DFT results

| compound | case | method | remark | decades of uptake selectivity, oxidised TiN over SiO2, at 150 °C | decades of uptake selectivity, oxidised TiN over SiO2, at 250 °C |
|---|---|---|---|---|---|
| TiN(111) bearing a full monolayer of O on the next N sites, one third of them capped with H, vs. amorphous SiO2 at 4.1 OH/nm² | initial uptake of HfCl4 after the inhibitor (dimethylamino)trimethylsilane (100 Pa; a full layer wherever it stays), precursor at 10 Pa | transition-state theory on optB88-vdW//r2SCAN+rVV10 (no better than guessing on published processes) | r2SCAN+rVV10 missed its lab check on sticking probabilities; first steps on ideal surfaces, not a film's selectivity; one patch of a glass that a learned potential made; the slab has a lower form; this approach missed its lab check on selectivity; uptake on SiO2 may be too high; uptake on oxidised TiN is rough | 12.7 | 11.2 |